Task: estimate the r2SCAN+rVV10 shifted to the HSE06 gap result for (NO2)RhF6 (P2/m).
Answer: refractive index along the b axis at 589 nm 1.81, n at 589 nm along the indicatrix axis 4° from the crystallographic c axis 1.97 and refractive index at 589 nm for light polarized almost perpendicular to the bc plane 4.27

Q: What does r2SCAN+U shifted to the HSE06 gap give for monoclinic KMnF4 (P2_1/c)?
A: The refractive index along the b axis at 589 nm is 1.55, the n at 589 nm along the indicatrix axis 36° from the crystallographic c axis is 1.55 and the index of refraction at 36° to the a-axis for a wavelength of 589 nm is 1.58.

Q: What does r2SCAN+rVV10 shifted to the HSE06 gap give for C14H26AuF6N10Ni2O4P (P-1)?
A: The n (λ = 589 nm, E at 50° to b) is 1.54, the index of refraction at 40° to the a-axis for a wavelength of 589 nm is 1.64 and the n at 589 nm along the indicatrix axis 36° from the crystallographic c axis is 1.65.

Task: estimate the r2SCAN+U shifted to the HSE06 gap result for orthorhombic MnF3 (Pbam).
Answer: refractive index at 589 nm for light polarized along a 1.89, refractive index along the b axis at 589 nm 1.82 and refractive index along the c axis at 589 nm 1.77

Task: estimate the r2SCAN shifted to the HSE06 gap result for tetragonal Li2CaSnF8 (I-4).
Answer: index of refraction at 589 nm for light polarized perpendicular to the c-axis 1.47 and refractive index along the c axis at 589 nm 1.48

Task: estimate the r2SCAN+rVV10 shifted to the HSE06 gap result for triclinic C4H9N4Sb (P-1).
Answer: n at 589 nm along the indicatrix axis 36° from the crystallographic c axis 1.74, n (λ = 589 nm, E at 37° to b) 1.76 and index of refraction at 30° to the a-axis for a wavelength of 589 nm 2.04

Task: estimate the r2SCAN+rVV10 shifted to the HSE06 gap result for SrLaPSe (R3m).
Answer: index of refraction at 589 nm for light polarized perpendicular to the c-axis 3.37 and refractive index along the c axis at 589 nm 3.38

Task: estimate the r2SCAN+U+rVV10 shifted to the HSE06 gap result for CaCo2Mn4O12 (P1).
Answer: refractive index along c* at a wavelength of 589 nm 2.15, refractive index at 589 nm for light polarized almost perpendicular to the bc plane 2.56 and n (λ = 589 nm, E at 7° to b) 2.57

Q: What does r2SCAN+rVV10 shifted to the HSE06 gap give for monoclinic ordered Sr0.5Ca0.5SnS2 (P2/m)?
A: The refractive index at 589 nm nearly normal to the ab plane is 3.06, the refractive index along the b axis at 589 nm is 3.09 and the index of refraction at 3° to the a-axis for a wavelength of 589 nm is 3.10.

Q: What does r2SCAN+rVV10 shifted to the HSE06 gap give for monoclinic NaBiCl4 (C2/c)?
A: The refractive index at 589 nm for light polarized along a is 1.92, the refractive index along the b axis at 589 nm is 1.94 and the refractive index along c* at a wavelength of 589 nm is 1.95.

Q: What does r2SCAN+rVV10 shifted to the HSE06 gap give for BaPuCl4 (C2/c)?
A: The refractive index along the b axis at 589 nm is 1.91, the index of refraction for 589 nm light polarized perpendicular to the bc-plane is 1.94 and the refractive index along the c axis at 589 nm is 2.58.

Q: What does r2SCAN+U shifted to the HSE06 gap give for triclinic NiMn3Sn2(PO4)6 (P1)?
A: The n (λ = 589 nm, E at 54° to b) is 0.75, the index of refraction at 13° to the a-axis for a wavelength of 589 nm is 1.00 and the n (λ = 589 nm, E at 42° to b) is 1.78.

Task: estimate the r2SCAN+U+rVV10 shifted to the HSE06 gap result for MnGa2I2Cl6 (C2/m).
Answer: refractive index along the b axis at 589 nm 1.81, n at 589 nm along the indicatrix axis 14° from the crystallographic c axis 1.85 and index of refraction at 17° to the a-axis for a wavelength of 589 nm 2.00

Task: estimate the r2SCAN shifted to the HSE06 gap result for K2Ni2NpS4 (C2/m).
Answer: refractive index at 589 nm nearly normal to the ab plane 2.37, n (λ = 589 nm, E at 12° to b) 3.72 and index of refraction at 11° to the a-axis for a wavelength of 589 nm 5.03

Task: estimate the r2SCAN shifted to the HSE06 gap result for CdNbO3F (P21/m).
Answer: refractive index at 589 nm for light polarized almost perpendicular to the bc plane 1.92, refractive index along the b axis at 589 nm 1.98 and n at 589 nm along the indicatrix axis 9° from the crystallographic c axis 2.07

Task: estimate the r2SCAN+rVV10 shifted to the HSE06 gap result for rhombohedral ordered Na0.5Li0.5PbCl3 (R3).
Answer: index of refraction at 589 nm for light polarized perpendicular to the c-axis 1.99 and refractive index along the c axis at 589 nm 1.96

Task: estimate the r2SCAN+rVV10 shifted to the HSE06 gap result for tetragonal Cs2InSn2Br7 (I4/mmm).
Answer: index of refraction at 589 nm for light polarized perpendicular to the c-axis 2.67 and refractive index along the c axis at 589 nm 2.37

Task: estimate the r2SCAN shifted to the HSE06 gap result for Na3Au(S2O3)2·2H2O (P21/c).
Answer: refractive index at 589 nm for light polarized almost perpendicular to the bc plane 1.74, refractive index along the b axis at 589 nm 1.81 and n at 589 nm along the indicatrix axis 7° from the crystallographic c axis 1.86

Q: What does r2SCAN+rVV10 shifted to the HSE06 gap give for trigonal RbTlSrCl6 (P-31c)?
A: The index of refraction at 589 nm for light polarized perpendicular to the c-axis is 1.75 and the refractive index along the c axis at 589 nm is 1.73.

Task: estimate the r2SCAN shifted to the HSE06 gap result for CuMg2WO6 (P21/c).
Answer: n at 589 nm along the indicatrix axis 47° from the crystallographic c axis 2.10, refractive index along the b axis at 589 nm 2.26 and index of refraction at 17° to the a-axis for a wavelength of 589 nm 2.32

Q: What does r2SCAN shifted to the HSE06 gap give for Sr2CdUO6 (P21/c)?
A: The n at 589 nm along the indicatrix axis 14° from the crystallographic c axis is 2.01, the refractive index along the b axis at 589 nm is 2.02 and the index of refraction at 21° to the a-axis for a wavelength of 589 nm is 2.03.

Task: estimate the r2SCAN+rVV10 shifted to the HSE06 gap result for tetragonal NH4InBr4 (I4_1/a).
Answer: index of refraction at 589 nm for light polarized perpendicular to the c-axis 1.84 and refractive index along the c axis at 589 nm 1.83

Task: estimate the r2SCAN shifted to the HSE06 gap result for triclinic Ag10Si3S11 (P-1).
Answer: n (λ = 589 nm, E at 37° to b) 2.64, n at 589 nm along the indicatrix axis 46° from the crystallographic c axis 2.70 and n at 589 nm along the indicatrix axis 52° from the crystallographic c axis 2.73

Task: estimate the r2SCAN+rVV10 shifted to the HSE06 gap result for monoclinic Rb2CaCd2Te4 (C2/m).
Answer: refractive index at 589 nm nearly normal to the ab plane 2.57, refractive index along the b axis at 589 nm 2.63 and index of refraction at 6° to the a-axis for a wavelength of 589 nm 2.68